Simulation summary

G0W0 from r²SCAN, before the exciton predicts that Ac₂MgHfS₆ (P2₁/c, no. 14) has a theoretical band gap by G0W0, before the exciton of 3.46 eV.
G0W0 from r²SCAN, before the exciton predicts that Hf₅Sn₇O₂₄ (P2, no. 3) has a theoretical band gap by G0W0, before the exciton of 4.63 eV.
G0W0 from r²SCAN, before the exciton predicts that NdTiSbO₆ (P-1, no. 2) (remark: 4f levels left out) has a theoretical band gap by G0W0, before the exciton of 4.72 eV.
G0W0 from r²SCAN, before the exciton gives ordered Mg₀.₇₅Zn₀.₂₅O (Pm-3m, no. 221) a theoretical band gap by G0W0, before the exciton of 5.11 eV.
G0W0 from r²SCAN, before the exciton gives zinc-blende BP (F-43m) a theoretical band gap by G0W0, before the exciton of 2.15 eV.
G0W0 from r²SCAN, before the exciton gives Cs₂Ba₂SrO₄ (P-3m1, no. 164) a theoretical band gap by G0W0, before the exciton of 3.06 eV.
G0W0 from r²SCAN, before the exciton gives Na₂Ba₂(O₂)₃ (C2/m, no. 12) a theoretical band gap by G0W0, before the exciton of 5.64 eV.
G0W0 from r²SCAN, before the exciton predicts that Se₃O₄ (P3₁21, no. 152) has a theoretical band gap by G0W0, before the exciton of 2.95 eV.
G0W0 from r²SCAN, before the exciton predicts that Sn₂(AsO₄)(PO₄)(OH)₂·2H₂O (P1, no. 1) has a theoretical band gap by G0W0, before the exciton of 6.78 eV.
G0W0 from r²SCAN, before the exciton predicts that beryllium molybdate (I-4, no. 82) has a theoretical band gap by G0W0, before the exciton of 7.15 eV.
G0W0 from r²SCAN, before the exciton gives Ca15OsO16 (P4/mmm) a theoretical band gap by G0W0, before the exciton of 3.52 eV.
G0W0 from r²SCAN, before the exciton gives CsBa₃(CN₂)(N₃)F₄ (Cmme, no. 67) a theoretical band gap by G0W0, before the exciton of 5.62 eV.
G0W0 from r²SCAN, before the exciton gives LiIn₅Se₈ (F-43m, no. 216) a theoretical band gap by G0W0, before the exciton of 0.86 eV.
G0W0 from r²SCAN, before the exciton predicts that Ca3Cd2O5 (Immm) has a theoretical band gap by G0W0, before the exciton of 3.78 eV.
G0W0 from r²SCAN, before the exciton predicts that B3 beryllium telluride has a theoretical band gap by G0W0, before the exciton of 3.22 eV.
G0W0 from r²SCAN, before the exciton gives SrSiO3 (Pm-3m) a theoretical band gap by G0W0, before the exciton of 5.88 eV.